First-principles data

* CdO (#225): DFT-HSE06 computed E_gap 0.89 eV; vs measured: optical gap = 2.3 eV (undoped)
* Sr4NiCo3 (Pmm2): DFT-PBEsol crystal density 4.940 g/cm³, mean NN distance 2.595 Å, a-axis length 4.044 Å, b-axis length 4.525 Å, c-axis length 10.76 Å, average nearest-neighbor distance around Sr (CN = 7) 3.190 Å